Simulation summary

Formula	Symmetry	System	Functional	Result
BaAgZn2	R-3m, No. 166	(11-20) facet, 4.5 Å thick layer	HISS+SOC	mean density of states in a window of roughly ±0.2 eV centred on E_F 0.593 states/eV per atom
Ru	Fm-3m	-	AM05	mean density of states in a window of roughly ±0.2 eV centred on E_F 1.075 states/eV per atom; mean magnitude of the group velocity on the Fermi surface 6.795 10⁵ m/s
CaNi2Ga2	I4/mmm, No. 139	(100) facet, 6.1 Å thick layer	LDA	mean density of states in a window of roughly ±0.2 eV centred on E_F 0.535 states/eV per atom
V4MoPt5	P4/mmm, No. 123	-	PBEsol	mean density of states in a window of roughly ±0.2 eV centred on E_F 0.737 states/eV per atom
Zr2Ga	P6_3/mmc, No. 194	(10-10) facet, 12.5 Å thick layer	PBEsol	mean density of states in a window of roughly ±0.2 eV centred on E_F 1.185 states/eV per atom
WMn2Ga	P4/mmm, No. 123	-	r2SCAN	mean density of states in a window of roughly ±0.2 eV centred on E_F 0.537 states/eV per atom; mean magnitude of the group velocity on the Fermi surface 3.209 10⁵ m/s; spin polarisation in the vicinity of the Fermi level 36.66 %; largest on-site spin moment 3.281 Bohr magnetons
Bi3Te2Se2	C2/m, No. 12	(110) facet, 4.2 Å thick layer	PBEsol	mean density of states in a window of roughly ±0.2 eV centred on E_F 0.611 states/eV per atom
ZrVSe4	P2/m, No. 10	two-dimensional crystal, 1 monolayer	TM	mean density of states in a window of roughly ±0.2 eV centred on E_F 0.355 states/eV per atom; spin polarisation in the vicinity of the Fermi level 72.83 %; largest on-site spin moment 1.298 Bohr magnetons
YPt2Al	R-3m, No. 166	-	HSE06	mean density of states in a window of roughly ±0.2 eV centred on E_F 0.419 states/eV per atom; mean magnitude of the group velocity on the Fermi surface 7.388 10⁵ m/s
HfNbMn2	Fm-3m, No. 225	-	r2SCAN	mean density of states in a window of roughly ±0.2 eV centred on E_F 0.614 states/eV per atom; mean magnitude of the group velocity on the Fermi surface 4.653 10⁵ m/s; spin polarisation in the vicinity of the Fermi level -50.03 %; largest on-site spin moment 0.540 Bohr magnetons
Ir4Co5	I4/mmm, No. 139	-	HSE06	mean density of states in a window of roughly ±0.2 eV centred on E_F 0.532 states/eV per atom; spin polarisation in the vicinity of the Fermi level -11.09 %; largest on-site spin moment 2.198 Bohr magnetons
Ba2AuSe	Pmmn, No. 59	(010) facet, 13.1 Å thick layer	HSE06	mean density of states in a window of roughly ±0.2 eV centred on E_F 0.561 states/eV per atom
TiNbMo2N4	P-6m2, No. 187	(11-20) facet, 7.1 Å thick layer	r²SCAN+SOC	mean density of states in a window of roughly ±0.2 eV centred on E_F 0.512 states/eV per atom
Zr2Sb	I4/mmm, No. 139	-	HSE06	mean density of states in a window of roughly ±0.2 eV centred on E_F 0.499 states/eV per atom
HfZrBiSb	-	(11-20)-oriented film, slab thickness of about 10 Å	optB88-vdW	mean density of states in a window of roughly ±0.2 eV centred on E_F 0.669 states/eV per atom
YPdBC	P4/nmm	(100) surface, 5.6 Å film	r2SCAN	mean density of states in a window of roughly ±0.2 eV centred on E_F 0.324 states/eV per atom